DFT results

With PBE, we obtain for Ag₂Ga₂S₃Te in P1 a lattice constant a of 5.845 Å, a lattice constant b of 6.048 Å, a lattice constant c of 6.829 Å, a density of 4.960 g/cm³, a mean distance to the nearest neighbour of 2.425 Å and a mean distance from Te to its 4 nearest neighbours of 2.701 Å.

Calculations on a (1 1 0)-oriented surface of stishovite (SiO₂) in P4₂/mnm (5.9 Å slab) with HSE06@PBE yield an electron affinity of 3.25 eV. In experiments on SiO2 (amorphous), the electron affinity is 0.9 eV (298 K).

With PBE+D3, we obtain for a neutral missing F atom in sellaite (MgF₂) (24-atom supercell at -2.4% (001) epitaxial strain) (remark: doubtful: a missing or small moment may come from starting with too little spin, or none) a net spin moment of the cell of 0.000 μB and a largest spin moment on one atom of 0.000 μB.

Calculations on the (110) surface of MgZnO2 in P4/mmm (10.6 Å film) with PBE+D3 yield an ionization potential of 4.62 eV.

With PET-OMat-S (machine-learned potential), we obtain for neutral interstitial H in Fe in I4/mmm (pure-element reservoirs, 32-atom supercell) (remark: doubtful) a formation energy of 0.17 eV.

With LDA, we obtain for GeSc₂Se₂Te₂ in Imm2 a volume of 24.5 Å³/atom.

With PBE, we obtain for MnCo₂Pd(1 1 0) surface in P4mm (7.8 Å slab) a calculated band gap of 0.00 eV.

With LDA, we obtain for W₂MoSi₆(0 0 1) surface in Fmmm (6.8 Å slab) a density of states within about 0.2 eV of the Fermi level of 0.699 states/eV per atom.

With PET-MAD-S 1.6 (machine-learned potential), we obtain for alpha-GeTe(112̄0) surface in R3m (4.2 Å slab) a surface energy of 0.21 J/m2.

Calculations on Mo₃Fe₂CoB₃ in Amm2 with PBEsol yield a density of states within about 0.4 eV of the Fermi level of 0.712 states/eV per atom, a spin polarisation near the Fermi level of 2.73 %, a largest spin moment on one atom of 1.161 μB and an energy of mixing from MoFeB and MoCoB in the P-62m structure of -2.093 meV/atom.

Calculations on FeNiB₂(0 1 0) surface in Pmn2₁ (15.6 Å slab) with PBE (remark: doubtful) yield a mean distance to the nearest neighbour of 1.953 Å, a distance between the film's outermost nuclei of 14.44 Å and a shortest distance between two atoms of 1.800 Å.

With HSE06@PBE, we obtain for SnO in Pmn21 a calculated smallest direct gap of 2.732 eV. When SnO (P4/nmm) is measured, the smallest direct gap is 2.27 eV.

Calculations on a sheet of γ-InSe in R3m (3 layers) with r2SCAN+D3(BJ) yield a calculated smallest direct gap of 1.192 eV. In the lab, bulk InSe (rhombohedral, R3m) shows a smallest direct gap of 1.35 eV.

Calculations on a neutral missing Si atom (next to 2 C) in Ge₃Si₂C in Cm (pure-element reservoirs, 36-atom supercell) with MS2 (remark: doubtful: it includes the strain energy of another functional's geometry) yield a formation energy of 2.05 eV.

With PET-MAD-S 1.6 (machine-learned potential), we obtain for a Se dopant on an As site in Ga₄As₃N in P4̄3m (1 in every 12 substituted) a substitution energy of -0.53 eV.

Calculations on ordered SnS₀.₅Se₀.₅(1 0 0) surface in Pmn2₁ (6.2 Å slab) with PBEsol yield an electron affinity of 4.38 eV.